Computed values

Compound & Symmetry & Functional & Electronic density of states near the Fermi level (within about 0.2 eV) [states/eV per atom] & G$_{VRH}$ [GPa] & Modulus of elasticity (Hill average) [GPa] & C$_{11}$ [GPa] & C$_{12}$ [GPa] & C$_{13}$ [GPa] \\
\hline
HfIrGe & P63mc & DFT (PBEsol) & 0.612 & 53.71 & 146.3 & 284.9 & 204.3 & 118.5 \\